First-principles data

HfZrMn₂Rh₂Ge₂ [P4̄m2, No. 115] was studied in RPA@r2SCAN, where its energy relative to the composition-weighted average of ZrMnRhGe and HfMnRhGe in their F4̄3m forms equals -11.50 meV atom⁻¹.